Computed values

Ti2FeCo2 (Immm) by PBEsol+DMFT → largest lasting moment of a d shell in the paramagnet 1.063 μB, largest instantaneous moment of a d shell 2.014 μB, mass enhancement of the quasiparticles 1.905